Computed values

Calculations on ordered HfS<sub>0.5</sub>Se<sub>1.5</sub> (space group No. 156) (ε<sub>biax</sub> = -1% in the (0001) plane) with PBE+D3(BJ) yield a lowest optical phonon at the zone centre (negative if imaginary) of 24.29 cm⁻¹.
Calculations on NbP (space group I41md) (-3% biaxial strain in the (001) plane, other dimensions held) with PET-MAD-S 1.6 (machine-learned potential) yield a lowest optical phonon at the zone centre (negative if imaginary) of 187.1 cm⁻¹.
Calculations on YPtSb (space group F-43m) with SevenNet-0 (machine-learned potential) yield a lowest optical phonon at the zone centre (negative if imaginary) of 112.9 cm⁻¹.
Calculations on ordered Mg<sub>0.25</sub>Zn<sub>0.75</sub>O (space group No. 121) (ε<sub>biax</sub> = +3% in the (100) plane) with PBE yield a lowest optical phonon at the zone centre (negative if imaginary) of 131.9 cm⁻¹.
Calculations on InCu<sub>2</sub>ScO<sub>4</sub> (space group No. 164) with LDA yield a lowest optical phonon at the zone centre (negative if imaginary) of 42.86 cm⁻¹.
Calculations on Ta2NbTiSi4 (space group Pmm2) with PET-OMAD-S (machine-learned potential) yield a lowest optical phonon at the zone centre (negative if imaginary) of 59.39 cm⁻¹.
Calculations on BP (space group No. 187) (ε<sub>biax</sub> = +2% in the (0001) plane) with rev-vdW-DF2 yield a lowest optical phonon at the zone centre (negative if imaginary) of 40.44 cm⁻¹.
Calculations on Ca2PbSnO6 (space group P4/mmm) with SevenNet-l3i5 (machine-learned potential) yield a lowest optical phonon at the zone centre (negative if imaginary) of -178.4 cm⁻¹.
Calculations on In<sub>6</sub>P<sub>2</sub>NAs<sub>3</sub> (space group No. 157) with MACE-MPA-0 (machine-learned potential) yield a lowest optical phonon at the zone centre (negative if imaginary) of 50.49 cm⁻¹.
With PBE, we obtain for GaSb (space group No. 186) (keeping the InSb lattice) a lowest optical phonon at the zone centre (negative if imaginary) of 48.83 cm⁻¹.
Calculations on Hg4Se3Te (space group P3m1) with PBEsol yield a lowest optical phonon at the zone centre (negative if imaginary) of 17.25 cm⁻¹.
With PBEsol, we obtain for CrNaSe<sub>2</sub> (space group No. 166) a lowest optical phonon at the zone centre (negative if imaginary) of 125.4 cm⁻¹.
Calculations on Ta<sub>3</sub>CB<sub>2</sub> (space group No. 38) with MACE-MPA-0 (machine-learned potential) yield a lowest optical phonon at the zone centre (negative if imaginary) of 91.50 cm⁻¹.
With PBE, we obtain for rutile GeO2 (space group P42/mnm) (-0.75% uniaxial strain along [110]) a lowest optical phonon at the zone centre (negative if imaginary) of 150.3 cm⁻¹.
Calculations on 2H-WSSe (space group P63mc) (+3% shear strain between [1-100] and [11-20]) with PET-MAD-S 1.6+D3(BJ) (machine-learned potential) yield a lowest optical phonon at the zone centre (negative if imaginary) of 19.36 cm⁻¹.
With PBEsol, we obtain for MnRh2Lu (space group Fm-3m) a lowest optical phonon at the zone centre (negative if imaginary) of 151.4 cm⁻¹.